Calculated properties

OFR2 run on monoclinic Au1 Bi4 Pd1(010) (P21/c), 13.6 Å thick film (remark: doubtful: it includes the strain energy of another functional's geometry) finished: specific surface energy = 0.4 J/m2
r2SCAN+SOC run on Hf4NbC2N3 (I4mm), (110) surface, 9.0 Å film (remark: doubtful: it includes the strain energy of another functional's geometry) finished: specific surface energy = 1.6 J/m2
GGA-PBEsol run on Ir6Zn5Ge (Cmmm), (010) surface, 12.7 Å film finished: specific surface energy = 2.1 J/m2
HISS run on orthorhombic Mg2 Ni1 Rh1 Sb2(010) (Ibam), 18.6 Å thick film (remark: doubtful: it includes the strain energy of another functional's geometry) finished: specific surface energy = 0.7 J/m2